| compound | symmetry | functional | remark | energy relative to the composition-weighted average of TiGeO4 and TiSiO4 in their Cmmm forms [meV atom⁻¹] |
|---|---|---|---|---|
| Ti2SiGeO8 | Immm | LDA | doubtful: it includes the strain energy of another functional's geometry | 2.370 |